Calculated properties

Formula & Theory & Largest principal thermal expansion coefficient α_max (HSE06, 300 K) [10⁻⁶/K] \\
\hline
cristobalite-type boron arsenate & first-order quasi-harmonic phonons in HSE06 (with r²SCAN's k-mesh correction) & 7.4 \\
CaFe2O4-type strontium indate & first-order quasi-harmonic phonons in HSE06 (with r²SCAN's k-mesh correction) & 12.7 \\